The reaction N-H* + Mo(NtBu)2(NMe2)2 → N-Mo(NtBu)2(NMe2)* + HNMe2 (Mo(NtBu)2(NMe2)2 = bis(tert-butylimido)bis(dimethylamido)molybdenum) at a full inhibitor layer of butanal (bound by butanal → C4H8O*; 0.9 per nm²) on amorphous Si<sub>3</sub>N<sub>4</sub> with 4.3 NH<sub>2</sub> and 4.3 NH per 100 Å² of surface (10 Pa gas pressure, 1.16 nm² cell) was studied in transition-state theory on rev-vdW-DF2//r²SCAN+rVV10 (remark: not checked against measurements; its edge-sharing tetrahedra may be unusually reactive; one patch of a glass that a learned potential made; the slab has a lower form; with estimated vibrations), where its log10 k<sub>r</sub> (reverse reaction, k<sub>r</sub> in s⁻¹) at 250 °C equals 9.1 and its base-10 logarithm of the reactive sticking coefficient, 250 °C equals -6.4.
Within transition-state theory on HSE06-D3(BJ)//r²SCAN+rVV10, the reaction OH* + aniline → NHPh* + H2O on wurtzite ZnO(0001) surface hydroxylated with 5.6 OH/nm² at bridging sites (10 Pa gas pressure, 1.08 nm² cell) (remark: r2SCAN+rVV10 missed its lab check on sticking probabilities; includes a rearrangement of the surface; no saddle was found; the polar slab has an unscreened field) is found to have a common logarithm of the net per-site reaction rate in s⁻¹ at 150 °C, competition from other reactions ignored of 2.6, a common logarithm of the net per-site reaction rate in s⁻¹ at 250 °C, competition from other reactions ignored of 4.3, a common logarithm of the net per-site reaction rate in s⁻¹ at 350 °C, competition from other reactions ignored of 4.3 and a common logarithm of the net per-site reaction rate in s⁻¹ at 450 °C, competition from other reactions ignored of 4.3.
Within r²SCAN-D4//ωB97X-D3(BJ), the gas-phase dissociative ionization e⁻ + InMe2(OH) → InMe(OH) + CH3⁺ + 2 e⁻ (remark: not checked against measurements) is found to have a thermochemical threshold at 0 K of 12.48 eV.
The recoil ejection of Cl from the surface of Si(100)-(2×1) with Cl-saturated dimers (1 Cl on each dimer Si) (outward normal impulse on an outermost chlorine atom bound to 1 surface silicon atom, 1.18 nm² simulation cell at 0 K) was studied in RPBE on r²SCAN geometries (remark: the same calculation in r2SCAN missed its lab check on differences between elements' cohesive energies), where its ΔE for removal of neutral Cl to infinity (all atoms frozen) equals 3.78 eV.
Within DFT (r2SCAN), an In atom (bonded to 6 O; 3.66 Å from the defect) at an O vacancy (charge +2; the missing O was bonded to 2 In and 1 Ga; nearest metals Ga at 2.1 Å, In at 2.4 Å, In at 2.7 Å, Ga at 3.0 Å and Ga at 3.4 Å) in a-InGaO (In:Ga = 1:2) (remark: such values missed their lab check, which had only other elements; a learned potential made the glass) is found to have a ¹¹⁵In quadrupolar coupling constant C_Q of 172 MHz and an EFG tensor asymmetry of 0.45.
Within ωB97X-D3(BJ), gaseous AlHEt2 (name: diethylhydridoaluminium) is found to have a center–ligand internuclear distance R(Al–H) of 1.596 Å, a center–ligand internuclear distance R(Al–C) of 1.956 Å, an angle between two Al–C bonds of 121 ° and a C–Al–H valence angle of 120 °.
Within harmonic transition-state theory on optB88-vdW//rev-vdW-DF2, AlCl2F* → AlClF* + Cl* on Al/Rh-terminated RhAl(110) (remark: the same calculation in rev-vdW-DF2 missed its lab check on barriers; the saddle has no imaginary mode on a rigid slab) is found to have a log10 of the forward rate coefficient in s⁻¹ at 200 °C of 11.1, a log10 of the forward rate coefficient in s⁻¹ at 300 °C of 11.5, a log10 of the forward rate coefficient in s⁻¹ at 400 °C of 11.7, a log10 of the reverse reaction rate per site in s⁻¹ at unit coverages and 300 °C of 10.5 and a log10 of the reactive sticking coefficient at 300 °C of 0.0.
the electron-induced dipolar dissociation of gaseous HfCl<sub>2</sub>(OH)<sub>2</sub> into Cl⁻ and HfCl(OH)<sub>2</sub>⁺ was studied in ωB97M-V//ωB97X-D3(BJ) (remark: not checked against measurements), where its thermochemical threshold at 0 K equals 8.62 eV.
Within DFT-LDA, (In,Ta)-codoped Hf<sub>0.5</sub>Zr<sub>0.5</sub>O<sub>2</sub> in the non-polar Pbcn phase, with In on 6.25% and Ta on 6.25% of cation sites (unstressed, disorder represented by a single Hf<sub>14</sub>Zr<sub>14</sub>In<sub>2</sub>Ta<sub>2</sub>O<sub>64</sub> quasirandom cell) (remark: not checked against measurements) is found to have a relative energy with respect to the ferroelectric Pca2_1 phase of 121.4 meV per formula unit.
interstitial H at the Σ3 (111)[1-10] symmetric tilt grain boundary in bcc Mo (one H atom per 0.17 nm² of boundary, pulled along its normal at 0 K with the lateral lattice held, 30-site bicrystal 4.5 Å across at its narrowest with boundaries 14 Å apart, strain counted from the clean bicrystal's length) was studied in DFT (r2SCAN), where its distance between the H-Mo neighbours that the load stretches most (at the highest stress) equals 2.80 Å, its radius of the largest void, to the nearest nucleus (at the highest stress) equals 2.1 Å and its largest lateral slip between neighbouring atoms (at the highest stress) equals 0.3 Å.
the gas-phase reaction CH3CH2CH2CH3 → CH3CH2CH2 + CH3 was studied in RPBE//PBE0-D3(BJ) (remark: not checked against measurements), where its 298 K enthalpy of reaction equals 333.0 kJ mol⁻¹.
Within LAK, famatinite Cu<sub>3</sub>SbS<sub>4</sub> (space group I-42m, no. 121) (at the r2SCAN equilibrium geometry) (remark: its Fermi surface is small, so slight doping could change this greatly; it has a gap, or nearly one, in some functional, so may be no metal) is found to have a ⟨v<sub>F</sub>⟩ of 2.11 ×10⁵ m/s.
Within DFT (r2SCAN), an O atom (bonded to 2 In and 1 Ga; 2.79 Å from the defect) at an O vacancy (charge 0; the missing O was bonded to 2 Ga and 1 Zn; nearest metals Ga at 1.4 Å, Ga at 1.5 Å, Zn at 2.8 Å, In at 2.9 Å and In at 3.4 Å) in amorphous-phase InGaZnO<sub>4</sub> (remark: such values missed their lab check; a learned potential made the glass; includes a lasting rearrangement of the glass) is found to have a ¹⁷O quadrupolar coupling constant C_Q of 4.93 MHz and an EFG tensor asymmetry of 0.32.
Within r²SCAN ΔSCF on r²SCAN+rVV10 geometries, a C atom (in C2H5; bonded to 2 H and C, and to Si of the surface) of reacted AlEt3 (split into C4H10Al (on O) and C2H5 (on Si)) on a-SiO<sub>2</sub> functionalized with OH at 4.1 groups/nm² (adsorbate coverage of 0.69 per nm²) (remark: not checked against measurements; one small patch, and a learned potential made the glass; the surface is metastable, as it has a lower form; other products may be lower) is found to have a ΔBE(C 1s) vs. C bonded to 2 H, C and Al in AlEt3(g) of 0.62 eV, an initial-state part of the C 1s shift (relative to C bonded to 2 H, C and Al in gaseous AlEt3) of 1.55 eV and a final-state (screening) part of the C 1s shift (relative to C bonded to 2 H, C and Al in gaseous AlEt3) of -0.93 eV.
YRhGe (space group Pnma, no. 62) (after r2SCAN structural relaxation, unit cell with b < a < c) was studied in LAK, where its ⟨v<sub>F</sub>⟩ equals 4.24 ×10⁵ m/s.
Within scalar-relativistic r²SCAN, a pair of neutral Na and Au atoms in vacuum (spin-polarized (unrestricted), lowest state found) is found to have a ⟨S²⟩(R = 2 Å) of 0.00 and a ⟨S²⟩(R = 2.2 Å) of 0.00.
Within r²SCAN-D4//ωB97X-D3(BJ), the gas-phase dissociative electron attachment e⁻ + ZrF2Cl → ZrFCl + F⁻ (remark: not checked against measurements) is found to have a thermochemical threshold at 0 K of 3.60 eV.
the gas-phase dissociation MoHCl3⁺ → MoHCl2 + Cl⁺ was studied in ωB97M-V//ωB97X-D3(BJ) (remark: not checked against measurements), where its dissociation energy at 0 K equals 7.78 eV.
gaseous Ni(OAc)2 (name: bis(acetato)nickel) was studied in ωB97M-V//ωB97X-D3(BJ) (remark: the singlet is spin-contaminated, so the true gap may differ much; a ground state's spin is unsure), where its singlet–triplet electronic energy gap (E<sub>S</sub> − E<sub>T</sub>) equals 0.02 eV.
the electron-induced cleavage of a free WCl<sub>5</sub>(AsH<sub>3</sub>) molecule into neutral WCl<sub>5</sub>, the AsH<sub>3</sub>⁺ fragment ion and 2 outgoing electrons was studied in B2GP-PLYP-D3(BJ)//ωB97X-D3(BJ) (remark: not checked against measurements), where its thermochemical threshold at 0 K equals 10.35 eV.
Within r²SCAN-D4//PBE0-D3(BJ), the gas-phase reaction Nb(OiPr)5 + NH3 → Nb(NH2)(OiPr)4 + iPrOH (remark: not checked against measurements; the saddle lies below the separated products; the barrier from the reactants' complex may be much higher) is found to have a one-step activation enthalpy at 298 K relative to the separated reactants of 7.0 kJ mol⁻¹.
the gas-phase dissociative electron attachment e⁻ + ScOBr → ScBr⁻ + O was studied in CCSD(T)//ωB97X-D3(BJ) (remark: not checked against measurements; some of this molecule's thresholds have a large triples correction), where its thermochemical threshold at 0 K equals 5.94 eV.
SiBr<sub>2</sub>I<sub>2</sub> adsorbate on the silicon-terminated (112) face of tetragonal-phase WSi<sub>2</sub> was studied in optB88-vdW//rev-vdW-DF2 (remark: the same calculation in rev-vdW-DF2 missed its lab check on binding energies; an adsorbate has partly split; a pose with a barely broken bond is lower; some starts fell apart, so it may be short-lived), where its adsorption free energy in the harmonic approximation at 200 °C and 10 Pa equals -0.07 eV, its adsorption free energy in the harmonic approximation at 300 °C and 10 Pa equals 0.19 eV and its adsorption free energy in the harmonic approximation at 400 °C and 10 Pa equals 0.44 eV.
the electron-induced dipolar dissociation of gaseous PO<sub>2</sub>(OH) into O⁻ and PO(OH)⁺ was studied in ωB97M-V//ωB97X-D3(BJ) (remark: not checked against measurements), where its thermochemical threshold at 0 K equals 14.35 eV.
an N dangling bond (backed by two Ga and one Al) near the interface of Al2O3 on Al0.25Ga0.75N(0001) (1.3 Å into the Al0.25Ga0.75N from interface 2, the N face, (000-1), of Al0.25Ga0.75N against Al2O3, Fermi level at the VBM of Al0.25Ga0.75N, against H2 molecules) was studied in DFT (r2SCAN) (remark: one site in one model; not checked against measurements), where its formation energy relative to the H-passivated site (q = 0) equals 2.42 eV and its formation energy relative to the H-passivated site (q = -1) equals 3.47 eV.
Within DFT (r2SCAN), the I–vacancy complex in Cu (space group Fm-3m, no. 225) (I at a site neighboring 12 Cu) is found to have a shortest I-Cu interatomic distance of 2.67 Å and a d(I–V_Cu) with the vacancy at the nearest ideal Cu site of 0.00 Å.
Within transition-state theory on optB88-vdW//r²SCAN+rVV10, the reaction MoCl5 → MoCl4* + Cl* at a full inhibitor layer of butanethiol (bound by BuSH + OH* → C4H9S* + H2O; 3.1 per nm²) on amorphous Ta2O5 with 4.7 OH per nm² (1.27 nm² cell, gas at 10 Pa) (remark: not checked against measurements; an unconfirmed saddle; one patch of a glass that a learned potential made; other bonds change too; the product can fall back, so it assumes a further step that takes 1 s; the slab has a lower form; with estimated vibrations) is found to have a common logarithm of the net per-site reaction rate in s⁻¹ at 250 °C, competition from other reactions ignored of -9.0, a common logarithm of the net per-site reaction rate in s⁻¹ at 400 °C, competition from other reactions ignored of -9.6 and a common logarithm of the net per-site reaction rate in s⁻¹ at 550 °C, competition from other reactions ignored of -10.2.
Within optB88-vdW//rev-vdW-DF2, the reaction RuO(CH2CHCHCH2)* → Ru(CH2CHCHCH2)* + O* on Ru(10-11) (remark: the same calculation in rev-vdW-DF2 missed its lab check) is found to have an activation energy from the adsorbed reactant of 0.28 eV.
A Si dangling bond (backed by two C and one N) (charge +1; 0.9 Å into the 4H-SiC from the interface; nearest its centre are Si at 0.0 Å, N at 1.7 Å and C at 1.8 Å) in a stack of SiO<sub>2</sub>/4H-SiC(11-20) structure after nitridation was studied in PBEsol on HSE06 geometries (remark: atoms' shifts narrowly missed their lab check; one small model of the interface), where its defect-induced Si 2p BE shift without final-state effects (one atom 3.1 Å from the defect center, higher signed value of the 2 site types there) equals 0.62 eV, its defect-induced Si 2p BE shift in the initial-state approximation (one atom, 3.3 Å from the defect center) equals 0.60 eV, its change in C 1s binding energy on introducing the defect (initial-state model, 3-atom average at 3.3 Å from the defect centre) equals 0.57 eV, its defect-induced N 1s BE shift in the initial-state approximation (one atom, 3.4 Å from the defect center) equals 0.53 eV and its defect-induced C 1s BE shift in the initial-state approximation (one atom, 3.6 Å from the defect center) equals 0.46 eV.
gaseous Ru(C2Me2)(CO)4 (name: (2-butyne)tetracarbonylruthenium) was studied in binary-encounter-Bethe (BEB) theory on Hartree-Fock orbitals with an ωB97M-V threshold (remark: not checked against measurements; Hartree-Fock's electronic state may differ from DFT's), where its peak electron-impact TICS equals 24.3 Å² and its peak position of the electron-impact ionization cross section equals 86 eV.
gadolinium-doped ZrO<sub>2</sub> in the polar Pca2_1 phase, Gd on 12.5% of cation sites with compensating V_O on 3.12% of O sites (unstressed, disorder represented by a single Zr<sub>28</sub>Gd<sub>4</sub>O<sub>62</sub> quasirandom cell) was studied in r²SCAN+rVV10 (remark: a more distorted form of the stress-free polar phase is lower), where its effective coordination number of Gd equals 6.9, its average first-shell bond length of Gd equals 2.330 Å, its effective coordination number of Zr equals 6.5, its average first-shell bond length of Zr equals 2.137 Å, its effective coordination number of O equals 3.3 and its average first-shell bond length of O equals 2.150 Å.
Within scalar-relativistic r²SCAN, an isolated pair of neutral Ca and Ga atoms (lowest electronic state found, classical scattering by the repulsive part of the potential, Ca striking Ga at rest, by laboratory energy) (remark: not checked against measurements) is found to have a S<sub>n</sub> at 157 eV of 268 eV Å², a S<sub>n</sub> at 472 eV of 462 eV Å², a S<sub>n</sub> at 1575 eV of 775 eV Å² and a S<sub>n</sub> at 4724 eV of 1160 eV Å².